According to HISS, O vacancy in the vicinity of the a-InGa3Zn2O8/a-Al2O3 interface (interface 1, depth 4.0 Å into a-InGa3Zn2O8, CN(Ga) = 2, CN(In) = 1, Fermi energy at the a-InGa3Zn2O8 VBM, molecular O2 as reference) (remark: one site in one model; not checked against measurements) has an E^f (q = +1) of 1.49 eV and an E^f (q = 0) of 4.17 eV.